First-principles data

At the HISS level, an O vacancy with added H near the interface of amorphous Al2O3 on β-Ga2O3(-201) (1.1 Å into the a-Al2O3 from interface 1) (remark: one site in one model; a lower structure may be missing; the passivant doesn't stay bonded at the defect; a nearby site is lower; a lower state of another sort isn't counted; not checked against measurements) shows a binding energy (positive if bound) relative to a free H atom (Fermi level at the VBM of β-Ga2O3) of 6.16 eV and a binding energy (positive if bound) relative to a free H atom (Fermi level at mid-gap of β-Ga2O3) of 3.48 eV.

According to r2SCAN, Ge on Zn's site with added H near the interface of amorphous Al2O3 on amorphous InGaZn4O7 (2.3 Å into the amorphous InGaZn4O7 from interface 1) (remark: one site in one model; includes a wider rearrangement of the stack; not checked against measurements) has a H binding energy at fixed charge state q = +2 (free-atom reference, positive = bound) of 1.25 eV.

At the HISS level, substitutional tin (Sn_Ga) with additional hydrogen near the a-SiO2/a-InGaZnO4 heterointerface (2.6 Å into the a-InGaZnO4 from interface 1) (remark: one site in one model; not checked against measurements) shows a detachment energy of hydrogen as a free atom when the Fermi level lies at the valence band edge of amorphous InGaZnO4 of 5.69 eV, an energy released on binding a free H atom, with the Fermi level at mid-gap of amorphous InGaZnO4 of 3.92 eV and a binding energy of H relative to a free H atom (positive if bound), Fermi level at the CBM of amorphous InGaZnO4 of 2.14 eV.

At the HSE06 level, N_Si + H near the Al2O3/Si(001) interface (distance from interface 1 3.5 Å, within Si, upper (001) face adjoining Al2O3) (remark: one site in one model; includes a wider rearrangement of the stack; not checked against measurements) shows a H binding energy at fixed charge state q = +1 (free-atom reference, positive = bound) of 2.18 eV.

At the r2SCAN level, O vacancy with added H near the amorphous Al2O3/amorphous InGaZnO4 interface (2.0 Å into the a-Al2O3 from interface 2) (remark: one site in one model; a lower structure may be missing; the passivant doesn't stay bonded at the defect; a nearby site is lower; a lower state of another sort isn't counted; includes a wider rearrangement of the stack; not checked against measurements) shows a detachment energy of hydrogen as a free atom when the Fermi level lies at the valence band edge of amorphous InGaZnO4 of 4.43 eV, an energy released on binding a free H atom, with the Fermi level at mid-gap of amorphous InGaZnO4 of 3.68 eV and a binding energy of H relative to a free H atom (positive if bound), Fermi level at the CBM of amorphous InGaZnO4 of 2.92 eV.

At the HISS level, an O vacancy with added H near the interface of amorphous Al2O3 on amorphous InGa3Zn2O8 (4.9 Å into the amorphous InGa3Zn2O8 from interface 1) (remark: one site in one model; a lower structure may be missing; the passivant doesn't stay bonded at the defect; not checked against measurements) shows a H binding energy at fixed charge state q = +2 (free-atom reference, positive = bound) of 2.53 eV.

At the HSE06 level, an O vacancy with added H near the interface of SiO2 on the polar faces of GaN (SiO2/GaN interface #1 (Ga-polar, (0001)), 0.7 Å on the amorphous SiO2 side) (remark: one site in one model; includes a wider rearrangement of the stack; not checked against measurements) shows a H binding energy at fixed charge state q = -1 (free-atom reference, positive = bound) of 3.35 eV and a binding energy relative to an isolated H atom with the Fermi level at the conduction band minimum of GaN (positive = bound) of 3.21 eV.

According to r2SCAN, the nitrogen dangling bond (two silicon neighbors) with added hydrogen close to the interface between Si3N4 and (001) silicon (Si side of interface 2, d = 0.1 Å) (remark: one site in one model; a lower structure may be missing; the same calculation in HSE06 missed its lab check) has a BE relative to gas-phase atomic H (E_F − E_V = 0 in Si, positive = favorable binding) of 4.01 eV, a BE relative to gas-phase atomic H (E_F = (E_C + E_V)/2 of Si, positive = favorable binding) of 3.63 eV and a hydrogen binding energy referenced to the free atom for a Fermi level at the silicon conduction band edge (positive when bound) of 3.25 eV.

According to HSE06, O vacancy with added H near the amorphous HfO2/amorphous In2O3 interface (5.4 Å into the a-HfO2 from interface 1) (remark: one site in one model; not checked against measurements) has a H binding energy at fixed charge state q = +1 (free-atom reference, positive = bound) of 3.78 eV.

According to HISS, a Si dangling bond (backed by three Si, a centre of the Pb family) with added H near the interface of SiO2 on Si(110) (0.9 Å into the Si from interface 2) (remark: one site in one model; a lower structure may be missing; the same calculation in HSE06 missed its lab check) has a H binding energy at fixed charge state q = 0 (free-atom reference, positive = bound) of 3.37 eV, a BE relative to gas-phase atomic H (E_F − E_V = 0 in Si, positive = favorable binding) of 3.13 eV, a BE relative to gas-phase atomic H (E_F = (E_C + E_V)/2 of Si, positive = favorable binding) of 3.37 eV and a hydrogen binding energy referenced to the free atom for a Fermi level at the silicon conduction band edge (positive when bound) of 3.37 eV.

At the HISS level, a dangling bond on twofold Al-coordinated O with H added near the interface between amorphous Al2O3 and a MoS2 monolayer (1.2 Å into the a-Al2O3 from interface 1) (remark: one site in one model; the defect moves or rebonds away from this site; includes a wider rearrangement of the stack; its depth differs with its charge; a lower structure may be missing; not checked against measurements) shows a binding energy (positive if bound) relative to a free H atom (Fermi level at the VBM of monolayer MoS2) of 4.31 eV.

At the r2SCAN level, O vacancy with added H near the amorphous HfO2/amorphous InGaZnO4 interface (2.4 Å into the a-InGaZnO4 from interface 1) (remark: one site in one model; includes a wider rearrangement of the stack; not checked against measurements) shows a H binding energy at fixed charge state q = +1 (free-atom reference, positive = bound) of 2.78 eV.

According to HISS, a Ga dangling bond (backed by three N) with added H near the interface of SiO2 on the polar faces of Al0.25Ga0.75N (Al0.25Ga0.75N side of interface 1 with SiO2 (Al0.25Ga0.75N(0001), metal polarity), distance 0.5 Å) (remark: one site in one model; a lower structure may be missing; the passivant doesn't stay bonded at the defect; the defect moves or rebonds away from this site; not checked against measurements) has an energy released on binding a free H atom when E_F lies at the top of the Al0.25Ga0.75N valence band of 4.59 eV and an energy released on binding a free H atom with the Fermi level in the middle of the Al0.25Ga0.75N band gap of 2.29 eV.

At the HISS level, O vacancy with added H near the amorphous HfO2/amorphous SiO2 interface (1.2 Å into the a-HfO2 from interface 1) (remark: one site in one model; a nearby site is lower; a lower state of another sort isn't counted; a lower structure may be missing; the passivant doesn't stay bonded at the defect; includes a wider rearrangement of the stack; not checked against measurements) shows a detachment energy of hydrogen as a free atom when the Fermi level lies at the valence band edge of amorphous HfO2 of 6.36 eV and an energy released on binding a free H atom, with the Fermi level at mid-gap of amorphous HfO2 of 3.18 eV.

According to r2SCAN, N_O + H near the a-Al2O3/bixbyite-In2O3(001) interface (at a depth of 2.5 Å from interface 1 in bixbyite In2O3) (remark: one site in one model; not checked against measurements) has a H binding energy at fixed charge state q = 0 (free-atom reference, positive = bound) of 4.22 eV, an energy released on binding a free H atom with the Fermi level in the middle of the band gap of bixbyite In2O3 of 4.22 eV and an energy released on binding a free H atom with the Fermi level at the bottom of the conduction band of bixbyite In2O3 of 3.71 eV.

According to HISS, O vacancy with added H near the amorphous HfO2/amorphous InGa3Zn2O8 interface (0.7 Å into the a-InGa3Zn2O8 from interface 2) (remark: one site in one model; a lower structure may be missing; the passivant doesn't stay bonded at the defect; a nearby site is lower; a lower state of another sort isn't counted; includes a wider rearrangement of the stack; its depth differs with its charge; not checked against measurements) has a detachment energy of hydrogen as a free atom when the Fermi level lies at the valence band edge of amorphous InGa3Zn2O8 of 5.83 eV and an energy released on binding a free H atom, with the Fermi level at mid-gap of amorphous InGa3Zn2O8 of 3.93 eV.

According to r2SCAN, a Ge dangling bond (backed by two Si and one Ge) with added H near the interface of SiO2 on relaxed Si0.5Ge0.5(001) (distance from interface 2 into the Si0.5Ge0.5: 0.5 Å) (remark: one site in one model; a lower structure may be missing; the same calculation in HSE06 missed its lab check) has a H binding energy at fixed charge state q = 0 (free-atom reference, positive = bound) of 3.32 eV, an energy released on binding a free H atom when E_F lies at the top of the Si0.5Ge0.5 valence band of 3.24 eV, an energy released on binding a free H atom with the Fermi level in the middle of the Si0.5Ge0.5 band gap of 2.94 eV and a binding energy relative to an isolated H atom with the Fermi level at the conduction band minimum of Si0.5Ge0.5 (positive = bound) of 2.64 eV.

At the HSE06 level, O vacancy with added H near the amorphous HfO2/amorphous In3GaZn2O8 interface (5.1 Å into the a-HfO2 from interface 1) (remark: one site in one model; the defect moves or rebonds away from this site; a lower structure may be missing; the passivant doesn't stay bonded at the defect; not checked against measurements) shows a detachment energy of hydrogen as a free atom when the Fermi level lies at the valence band edge of amorphous In3GaZn2O8 of 4.78 eV, an energy released on binding a free H atom, with the Fermi level at mid-gap of amorphous In3GaZn2O8 of 3.64 eV and a binding energy of H relative to a free H atom (positive if bound), Fermi level at the CBM of amorphous In3GaZn2O8 of 2.51 eV.

At the HSE06 level, a C dangling bond (backed by three Si, a C adatom over a second-layer C) with added H near the interface of SiO2 on the polar faces of 4H-SiC (0.4 Å into a-SiO2 from interface 1, SiO2/4H-SiC(0001) (Si face)) (remark: one site in one model; a lower structure may be missing; the defect moves or rebonds away from this site; this method missed its lab check) shows an E_b(H) (free-atom reference, E_F = E_V of 4H-SiC, positive if bound) of 3.21 eV.

At the r2SCAN level, an O vacancy with added H near the interface of amorphous HfO2 on amorphous InGaZn4O7 (0.9 Å into the amorphous InGaZn4O7 from interface 2) (remark: one site in one model; a nearby site is lower; a lower state of another sort isn't counted; a lower structure may be missing; the passivant doesn't stay bonded at the defect; includes a wider rearrangement of the stack; not checked against measurements) shows a H binding energy at fixed charge state q = +2 (free-atom reference, positive = bound) of 5.05 eV and a detachment energy of hydrogen as a free atom when the Fermi level lies at the valence band edge of amorphous InGaZn4O7 of 5.05 eV.

At the r2SCAN level, an O vacancy with added H near the interface of orthorhombic Hf0.5Zr0.5O2(100) on amorphous SiO2 (in orthorhombic Hf0.5Zr0.5O2, 0.3 Å from interface 1) (remark: one site in one model; the passivant doesn't stay bonded at the defect; includes a wider rearrangement of the stack; its depth differs with its charge; not checked against measurements) shows a binding energy (positive if bound) relative to a free H atom (Fermi level at the VBM of orthorhombic Hf0.5Zr0.5O2) of 5.24 eV and a binding energy (positive if bound) relative to a free H atom (Fermi level at mid-gap of orthorhombic Hf0.5Zr0.5O2) of 3.01 eV.

At the HISS level, an As dangling bond (backed by one As, one Ga and one In) with added H near the interface of Al2O3 on As-terminated In0.5Ga0.5As(001) (0.9 Å below the upper Al2O3/As-terminated In0.5Ga0.5As(001) interface (interface 1), in the In0.5Ga0.5As) (remark: one site in one model; a lower structure may be missing; the defect moves or rebonds away from this site; not checked against measurements) shows a H binding energy at fixed charge state q = -1 (free-atom reference, positive = bound) of 1.91 eV.

According to HSE06, an N vacancy with added H near the interface of pseudomorphic Al0.25Ga0.75N on GaN(0001) (1.6 Å into the GaN from interface 1, the Ga face, (0001), of GaN against Al0.25Ga0.75N) (remark: one site in one model; the passivant doesn't stay bonded at the defect; not checked against measurements) has a H binding energy at fixed charge state q = +2 (free-atom reference, positive = bound) of 3.33 eV, an energy released on binding a free H atom when E_F lies at the top of the GaN valence band of 2.83 eV and an energy released on binding a free H atom with the Fermi level in the middle of the GaN band gap of 2.13 eV.

According to HISS, a Si DB (Ge, O and Si back bonds) + H near the interface of HfO2/SiO2 with Si0.75Ge0.25(001) pseudomorphic to Si (0.6 Å inside Si0.75Ge0.25 from interface 1, the top Si0.75Ge0.25 (001) surface capped by SiO2) (remark: one site in one model; a lower structure may be missing; the same calculation in HSE06 missed its lab check) has a H binding energy at fixed charge state q = 0 (free-atom reference, positive = bound) of 3.59 eV, an energy released on binding a free H atom when E_F lies at the top of the Si0.75Ge0.25 valence band of 3.25 eV, an energy released on binding a free H atom with the Fermi level in the middle of the Si0.75Ge0.25 band gap of 3.59 eV and a binding energy relative to an isolated H atom with the Fermi level at the conduction band minimum of Si0.75Ge0.25 (positive = bound) of 3.59 eV.

According to r2SCAN, a Ge dangling bond (backed by three Ge) with added H near the interface of GeO2 on Ge(001) (model 2) (Ge side of interface 1, d = 2.3 Å) (remark: one site in one model; a lower structure may be missing; not checked against measurements) has a H binding energy at fixed charge state q = 0 (free-atom reference, positive = bound) of 3.15 eV, a BE relative to gas-phase atomic H (E_F − E_V = 0 in Ge, positive = favorable binding) of 2.94 eV, a BE relative to gas-phase atomic H (E_F = (E_C + E_V)/2 of Ge, positive = favorable binding) of 2.81 eV and a hydrogen binding energy referenced to the free atom for a Fermi level at the germanium conduction band edge (positive when bound) of 2.68 eV.

According to HISS, a Si dangling bond (backed by two O and one Ge) with added H near the interface of SiO2 on Ge(001) (1.1 Å into the a-SiO2 from interface 2) (remark: one site in one model; a nearby site is lower; a lower state of another sort isn't counted; a lower structure may be missing; the same calculation in HSE06 missed its lab check) has a H binding energy at fixed charge state q = 0 (free-atom reference, positive = bound) of 3.87 eV.

According to HISS, an N dangling bond (backed by three Ga) with added H near the interface of Al2O3 on GaN(0001) (1.3 Å inside GaN from interface 2, Al2O3/GaN on the (000-1) N face) (remark: one site in one model; a lower structure may be missing; not checked against measurements) has a H binding energy at fixed charge state q = 0 (free-atom reference, positive = bound) of 4.87 eV, an energy released on binding a free H atom when E_F lies at the top of the GaN valence band of 4.87 eV, an energy released on binding a free H atom with the Fermi level in the middle of the GaN band gap of 4.77 eV and a binding energy relative to an isolated H atom with the Fermi level at the conduction band minimum of GaN (positive = bound) of 2.74 eV.

At the HSE06 level, a Si dangling bond (backed by three Si) with added H near the interface of HfO2 on Si(001) (0.7 Å into the Si from interface 2, the lower (001) face of Si against HfO2) (remark: one site in one model; a lower structure may be missing; this method missed its lab check) shows a H binding energy at fixed charge state q = 0 (free-atom reference, positive = bound) of 3.42 eV, a BE relative to gas-phase atomic H (E_F − E_V = 0 in Si, positive = favorable binding) of 3.42 eV, a BE relative to gas-phase atomic H (E_F = (E_C + E_V)/2 of Si, positive = favorable binding) of 2.91 eV and a hydrogen binding energy referenced to the free atom for a Fermi level at the silicon conduction band edge (positive when bound) of 2.35 eV.